| Formula | System | Method | Remark | Result |
|---|---|---|---|---|
| SiH3N(C(CH3)(NCH3))(CH3)* → SiH2N(C(CH3)(NCH3))(CH3)* + H* step on ScSi(010) (Sc/Si termination, axes c < a < b) | - | optB88-vdW//rev-vdW-DF2 | the same calculation in rev-vdW-DF2 missed its lab check; it probably has a faster way to split | transition-state energy relative to the adsorbed reactant 0.29 eV; ETS − E(gas-phase reactant) -2.17 eV |
| CH2CH(CH2)O* → CH2CHCH2* + O* on Ir(100) | - | optB88-vdW//rev-vdW-DF2 | the same calculation in rev-vdW-DF2 missed its lab check | transition-state energy relative to the adsorbed reactant 0.58 eV |
| RuCl2(CO)3(a) → RuCl2(CO)2(a) + CO(a) on Ru(0001) precovered with 3.9 × 10¹⁴ C2H5/cm² | 1.02 nm² cell | RPBE//rev-vdW-DF2 | - | transition-state energy relative to the adsorbed reactant 0.65 eV; ETS − E(gas-phase reactant) -0.70 eV; ΔΔE_TS (covered − clean, each vs. gas phase) 1.80 eV |
| CH2CH(CH2)O* → CH2CH(CH)O* + H* on Pt(111) | - | rev-vdW-DF2 | this method missed its lab check | transition-state energy relative to the adsorbed reactant 1.06 eV |
| SiCl2I(ads) → SiClI(ads) + Cl(ads) on Si-terminated Mo5Si3(110) | - | rev-vdW-DF2 | this method missed its lab check; further bonds break past the saddle | transition-state energy relative to the adsorbed reactant 0.14 eV |
| Al–CH3CH(CH2)CH3 bond scission in adsorbed Al(CH3CH(CH2)CH3)2(EtCp) giving Al(CH3CH(CH2)CH3)(EtCp)* + CH3CH(CH2)CH3* on RuAl(100) with Al termination | - | RPBE//rev-vdW-DF2 | an adsorbate's ring lies on the surface, and has nearly left its metal | transition-state energy relative to the adsorbed reactant 0.61 eV |
| the reaction Si2Cl6* → SiCl2SiCl3* + Cl* on Co/Si-terminated CoSi2(110) | - | RPBE//rev-vdW-DF2 | DFT didn't follow the whole path; the reactant is unbound in this method, so this means little | transition-state energy relative to the adsorbed reactant 0.66 eV |
| dissociation of adsorbed Al(C2H5)F2 into adsorbed AlF2 and C2H5 on the Al-terminated Ni2Al3(10-11) surface | - | rev-vdW-DF2 | this method missed its lab check | transition-state energy relative to the adsorbed reactant 0.53 eV; ETS − E(gas-phase reactant) -1.83 eV |
| Ta(CH3)3Cl2* → Ta(CH2)(CH3)2Cl2* + H* step on TaSi2(10-12) with Si termination and 13.8 H per nm² preadsorbed | 1.53 nm² cell | RPBE//rev-vdW-DF2 | the surface itself rearranges; the reactant is unbound in this method, so this means little | transition-state energy relative to the adsorbed reactant 2.28 eV |
| Rh(CH2CHCH2)3* → Rh(CH2CHCH2)2(CH2CHCH)* + H* on Rh(111) precovered with 10.2 O/nm² | 1.57 nm² cell | optB88-vdW//rev-vdW-DF2 | the same calculation in rev-vdW-DF2 missed its lab check on clean surfaces' barriers; an adsorbed state may be short-lived | transition-state energy relative to the adsorbed reactant 0.78 eV |
| Al(iPr-amd)(C2H5)2(ads) → Al(C2H5)2(ads) + iPr-amd(ads) on NiAl(100) with Al termination | iPr-amd: N,N'-diisopropylacetamidinate | optB88-vdW//rev-vdW-DF2 | the same calculation in rev-vdW-DF2 missed its lab check; a bond is so stretched that an adsorbate may be little more than its pieces | transition-state energy relative to the adsorbed reactant 0.47 eV |
| Zr(CH3)2* → Zr(CH3)* + CH3* on the Si-terminated ZrSi2(021) surface (c < a < b) | - | optB88-vdW//rev-vdW-DF2 | the same calculation in rev-vdW-DF2 missed its lab check; the barrier may be too low, as DFT didn't follow the whole path | transition-state energy relative to the adsorbed reactant 0.24 eV |
| cyclo[CH2CHCHCH2CHCHCHCH]* → cyclo[CCH2CHCHCHCHCH2CH]* + H* on Al/Cu-terminated θ-CuAl2(101) | - | RPBE//rev-vdW-DF2 | the surface itself rearranges; the reactant is unbound in this method, so this means little | transition-state energy relative to the adsorbed reactant 1.30 eV |
| bond scission step HCN* → CN* + H* on the Al/Co-terminated (110) facet of CoAl decorated with Al adatoms at 14.3 nm⁻² | 0.91 nm² cell | rev-vdW-DF2 | this method missed its lab check on clean surfaces' barriers | transition-state energy relative to the adsorbed reactant 1.49 eV; reverse activation energy relative to the separately adsorbed products 1.46 eV; ETS − E(gas-phase reactant) -0.22 eV; ΔΔE_TS (covered − clean, each vs. gas phase) 1.10 eV |
| elementary step SiH3Cl* → SiH2Cl* + H* on tetragonal MoSi2(112) (Si termination) with (CH3)3CN pre-adsorbed at 2.4 per nm² | 1.65 nm² cell | r2SCAN+rVV10//rev-vdW-DF2 | the same calculation in rev-vdW-DF2 missed its lab check on clean surfaces' barriers | transition-state energy relative to the adsorbed reactant 0.56 eV; reverse activation energy relative to the separately adsorbed products 1.59 eV; ETS − E(gas-phase reactant) 0.22 eV |
| reaction Ni(CH2CHCH2)(Cp)* → Ni(CH2CHCH)(Cp)* + H* on Ni/Si-terminated NiSi(111) precovered with 2.6 H per nm² | 1.16 nm² cell | RPBE//rev-vdW-DF2 | the layer rearranges into a higher form than its reference, and a lower one may exist; the surface itself rearranges; the reactant is unbound in this method, so this means little | transition-state energy relative to the adsorbed reactant 1.43 eV |
| the reaction AlCl3* → AlCl2* + Cl* on Al/Rh-terminated RhAl(110) precovered with 5.9 Cl per nm² | 1.01 nm² cell | rev-vdW-DF2 | this method missed its lab check on clean surfaces' barriers; an adsorbed state may be short-lived; the saddle has no imaginary mode on a rigid slab; the layer rearranges into a higher form than its reference, and a lower one may exist | transition-state energy relative to the adsorbed reactant 0.48 eV |
| MoO2I2* → MoOI2* + O* on Mo(110) precovered with 10.7 H/nm² | 1.12 nm² cell | rev-vdW-DF2 | this method missed its lab check on clean surfaces' barriers; it may split as it lands | transition-state energy relative to the adsorbed reactant 0.25 eV |
| surface reaction Si2Cl6* → SiCl2SiCl3* + Cl* on silicon-terminated Mo3Si(110) precovered with 3.0 PF3/nm² | 1.35 nm² cell | r2SCAN+rVV10//rev-vdW-DF2 | the same calculation in rev-vdW-DF2 missed its lab check on clean surfaces' barriers; the layer rearranges into a higher form than its reference, and a lower one may exist | transition-state energy relative to the adsorbed reactant 0.45 eV |
| reaction HfCp2(NH)Cl2* → Hf(HCl)Cp2NCl* on Hf/N-terminated HfN(100) | - | r2SCAN+rVV10//rev-vdW-DF2 | the same calculation in rev-vdW-DF2 missed its lab check; the path's real top is probably higher; probably too high; only an estimate, as no saddle converged | transition-state energy relative to the adsorbed reactant 3.34 eV |
| Si3H8* → SiH3SiH2SiH2* + H* on O-precovered, Si-terminated tetragonal WSi2(112) (12.9 O/nm²) | 1.24 nm² cell | RPBE//rev-vdW-DF2 | the surface itself rearranges; it may split as it lands; may include a further rebuilding of the surface; the reactant is unbound in this method, so this means little | transition-state energy relative to the adsorbed reactant 1.36 eV |
| reaction Ti(N(CH3)2)2Cl2* → Ti(N(CH3)2)2Cl* + Cl* on Al-terminated γ-TiAl(110) precovered with 7.3 Cl per nm² | 1.37 nm² cell | rev-vdW-DF2 | this method missed its lab check on clean surfaces' barriers; the surface itself rearranges; the layer rearranges into a lower form than its reference; the layer has a lower arrangement that the search missed; the saddle has no imaginary mode on a rigid slab; counts from the reactant's rearranged layer; the top may be too high, as its layer is in a higher form than the reactant's; the search may have missed a lower arrangement of the layer; may include a further rebuilding of the surface; the layer is metastable | transition-state energy relative to the adsorbed reactant 0.57 eV |
| reaction Zr(MeCp)2(CH3)* → Zr(MeCp)(CH3)* + (MeCp)* on Al-terminated D023-ZrAl3(110) | - | r2SCAN+rVV10//rev-vdW-DF2 | the same calculation in rev-vdW-DF2 missed its lab check; the barrier may be far too high, as the path may not begin at the reactant's lowest pose; an earlier saddle may be higher | transition-state energy relative to the adsorbed reactant 0.92 eV |
| the reaction Ti(CH3)Cl2* → Ti(CH3)Cl* + Cl* on Si-terminated C49-TiSi2(021) (axes a < c < b) | - | rev-vdW-DF2 | this method missed its lab check; the surface itself rearranges; the saddle has no imaginary mode on a rigid slab; the barrier may be far too high, as the path may not begin at the reactant's lowest pose; the saddle is mainly another motion than the bond's breaking | transition-state energy relative to the adsorbed reactant 0.59 eV |